First-principles data

Mg2Au6Ga (P42/mnm)
functional: r2SCAN
formation energy: -0.37 eV/atom